Simulation summary

When the reaction Hf-O + H2O → Hf-OH + H-O of one molecule with one Hf-O bond in amorphous HfSiO4 (at one 2.01 Å bond picked for a low transition state, with the attacked Hf bonded to 6 O, and the leaving O to 1 Si and 1 Hf at an angle of 103° to the bond, at the transition state) is calculated with r2SCAN+rVV10 (remark: a learned potential made the glass; other bonds change too; the attacked bond doesn't fully break), the Bader atomic charge Q of the attacked hafnium centre is 2.59 e, the atoms-in-molecules (AIM) net charge of the leaving oxygen is -1.46 e, the Bader charge on the O atom of the molecule is -1.32 e and the net Bader charge on the transferring H is 0.65 e.